{"compound": "tetragonal BaRuAs", "space_group": "P4/nmm", "method": "r2SCAN+rVV10", "unscreened Drude ħω_p [eV]": 2.29, "lowest bare plasma energy over all polarisations [eV]": 1.84, "energy of the lowest plasmon mode [eV]": 10.24, "opaque-surface solar absorptance α_sol [%]": 58, "T_lum (film thickness 10 nm) [%]": 46, "width of the photon-energy range with hyperbolic dispersion [eV]": 0.00}